Calculated properties

## NbTaV2Si4 (Pmmm)
GGA-PBEsol results
cell volume per atom: 14.1 Å^3/atom

## orthorhombic ordered W0.25Mo0.75N (Imm2, #44)
LDA results
N(E) within ~0.2 eV of EF: 0.517 states/eV per atom